First-principles data

compound & space group & system & functional & remark & result \\
\hline
PtTe & R$\bar{3}$m & - & SG4 & - & density of states within about 0.4 eV of the Fermi level 0.449 states/eV per atom \\
SnGe11 & R3 & Si substituting for Sn, 1 in 4 & BEEF-vdW & - & density of states within about 0.4 eV of the Fermi level 0.056 states/eV per atom \\
Rh$_3$Ca$_4$H$_{12}$ & Im$\bar{3}$m & - & r²SCAN & - & density of states within about 0.4 eV of the Fermi level 0.136 states/eV per atom \\
Co$_2$Ir$_3$Ru & P$\bar{1}$ & - & GGA-PBEsol & not the ground state & density of states within about 0.4 eV of the Fermi level 1.245 states/eV per atom; spin polarisation near the Fermi level -2.86 %; shear modulus (Hill average) 191.4 GPa; Young's modulus (Hill average) 474.8 GPa; largest spin moment on one atom 1.105 μB; Poisson's ratio (Hill average) 0.240 \\
Co$_3$MoTi$_4$ & P4/mmm & - & AM05 & - & density of states within about 0.4 eV of the Fermi level 1.036 states/eV per atom \\
In$_2$RuHf$_6$ & P$\bar{6}$2m & neutral Ru on the Hf site (14-fold site), 27-atom cell & HISS & - & density of states within about 0.4 eV of the Fermi level 0.545 states/eV per atom \\
SnY$_4$La$_4$Ge$_3$O$_2$ & Amm2 & - & GAM & - & density of states within about 0.4 eV of the Fermi level 0.987 states/eV per atom \\
HfCo5 & F-43m & - & MGGAC & - & density of states within about 0.4 eV of the Fermi level 0.893 states/eV per atom; spin polarisation near the Fermi level -54.63 %; largest spin moment on one atom 1.922 μB \\
Sn$_2$LaMg & I$\bar{4}$2m & - & HSE & - & density of states within about 0.4 eV of the Fermi level 0.225 states/eV per atom \\
Hf$_5$Si$_3$ & P6$_3$/mcm & - & HSE & - & density of states within about 0.4 eV of the Fermi level 0.344 states/eV per atom \\
HfCo$_2$Si$_2$ & I4/mmm & Fe-on-Co substitution, 1 in 10 & HSE & - & density of states within about 0.4 eV of the Fermi level 0.283 states/eV per atom \\
HfSi2 & C2/c & Ni substituting for Si (next to 6 Hf and 2 Si), 1 in 20 & r2SCAN+rVV10 & - & density of states within about 0.4 eV of the Fermi level 0.238 states/eV per atom \\
PdLa$_2$Si$_3$ & Fmmm & Ca-on-La substitution (next to 4 Pd and 8 Si), 1 in 8 & GGA-PBEsol & - & density of states within about 0.4 eV of the Fermi level 0.429 states/eV per atom \\
AgRhMg$_5$ & P4/mmm & - & optB86b-vdW & - & density of states within about 0.4 eV of the Fermi level 0.409 states/eV per atom \\
BaAu$_2$GeSn & P4/nmm & - & HSE & - & density of states within about 0.4 eV of the Fermi level 0.371 states/eV per atom \\
Cr$_{15}$Sb & Cm & middle pair & HSE & - & density of states within about 0.4 eV of the Fermi level 0.564 states/eV per atom \\